Calculated properties

* the reaction C2H2* → 2 CH* on Mo(111): r²SCAN+rVV10//rev-vdW-DF2 (remark: not checked against measurements) ΔEr (each adsorbed species calculated separately) 0.14 eV
* gas-phase dissociative ionization e⁻ + NiCl2(cod) → NiCl2 + cod⁺ + 2 e⁻, cod: 1,5-cyclooctadiene: B2GP-PLYP-D3(BJ)//ωB97X-D3(BJ) (remark: not checked against measurements) thermodynamic threshold (T = 0 K) 9.82 eV
* H-precovered Si(001)-(2×1), reaction site excepted, with one P atom in the subsurface directly under the site, reaction Ge2H6(g) → GeH3* + GeH3* (dissociative adsorption) at the two atoms of one dimer (bare Si and bare Si), 2.36 nm² cell: r²SCAN+rVV10 TS bond distance Ge-Si, shorter of the two bonds formed in the reaction 2.60 Å, TS bond distance Ge-Si, longer of the two bonds formed in the reaction 3.79 Å, transition-state interatomic distance of the Ge–Ge bond broken in the reaction 2.56 Å, νi(TS), lower bound 109 1/cm
* amorphous 4:2:3 indium-gallium-zinc oxide, O atom (bonded to 3 In; 2.61 Å from the defect) at an O vacancy holding two H (charge +2; as one H on metal and a hydroxyl; the missing O was bonded to 3 In; nearest metals In at 2.0 Å, In at 2.2 Å, In at 2.2 Å, Ga at 3.0 Å and Zn at 3.1 Å): r2SCAN meta-GGA (remark: such values missed their lab check; a learned potential made the glass) oxygen-17 quadrupolar coupling C_Q 5.77 MHz, electric-field-gradient (EFG) asymmetry η 0.33